organosilicate glass (SiCOH) in porous form (methyl:Si = 2:3, cell formula Si27C18O45H54), one Cl2 molecule, at the minimum-energy site of one simulation cell, centre 2.94 Å from the closest atom of the guest-free glass, closest contact Cl···O = 2.80 Å by PBE0-D3(BJ) on r²SCAN+rVV10 geometries (remark: not checked against measurements; the glass is a bond-switching model; for the intact gas, which may also react with the glass) -> E_sol (vs. free gas, < 0 if bound) -0.42 eV
densified glassy SiO2, one Xe atom, at the minimum-energy site of one simulation cell, centre 2.68 Å from the closest atom of the guest-free glass, closest contact Xe···O = 3.12 Å by rev-vdW-DF2 on r²SCAN+rVV10 geometries (remark: not checked against measurements; the glass is a bond-switching model) -> E_sol (vs. free gas, < 0 if bound) 0.41 eV
non-crystalline SiC hydrogenated to 42 at.% H (cell formula Si40C44H60), one CH4 molecule, lowest-energy site in one cell, centered 1.65 Å from the nearest atom of the pristine glass, shortest H–H contact 1.92 Å by rev-vdW-DF2 on r²SCAN+rVV10 geometries (remark: not checked against measurements; the glass is a bond-switching model) -> E_sol (vs. free gas, < 0 if bound) 0.52 eV
TiSi2 (Fddd, orthorhombic), V_Si–C complex, C coordination: 3 Si + 1 Ti, vacancy E_f included, reference states: C (diamond) and pure Si by DFT (r2SCAN) (remark: not checked against measurements) -> solution energy without ZPE correction 2.94 eV
amorphous Si4O5N2 network, one triplet O2 molecule, lowest-energy site in one cell, centered 2.77 Å from the nearest atom of the pristine glass, shortest O–O contact 2.81 Å by r²SCAN+rVV10 (remark: not checked against measurements; a learned potential made the glass; the search can miss sites where the gas takes an electron or reacts) -> E_sol (vs. free gas, < 0 if bound) -0.22 eV, zero-point energy (ZPE) contribution to the energy of solution 0.03 eV
TiAl3 (I4/mmm, tetragonal), Pt atom occupying an Al lattice site (Pt_Al), energetically preferred site among the inequivalent ones by PBEsol on r²SCAN geometries (remark: not checked against measurements) -> Pt impurity formation energy, referenced to bulk Pt and bulk Al -0.82 eV
CuAl2 (I4/mcm, tetragonal), V_Cu–Br complex, 6 Al and 2 Cu around Br, a single Al shifted from its regular site to one normally occupied by Cu, counting the energy to form the vacancy, Br2 gas as the Br source, removed Cu placed in a pure Cu reservoir by PBEsol on rescaled r²SCAN geometries (remark: not checked against measurements) -> solution energy without ZPE correction 2.34 eV, zero-point-corrected dissolution energy (zero-point term from r²SCAN) 2.36 eV
TaSi2 (P6_222, hexagonal), Na atom occupying a Si lattice site (Na_Si) by optB86b-vdW on r²SCAN geometries (remark: not checked against measurements) -> Na impurity formation energy, referenced to bulk Na and bulk Si 2.96 eV